cubic yttrium oxide, oxygen–yttrium divacancy, charge 0, spin 1/2, on the Y site with 6 O at a mean 2.28 Å, about C1 symmetry, nucleus: O with 3 Y at 2.12 to 2.22 Å, 3.28 Å from the atom with the most spin by PBEsol on HSE06 geometries (remark: this charge is never the stable one; the sign means little, as η is near 1) -> quadrupole coupling eQVzz/h of ¹⁷O -2.01 MHz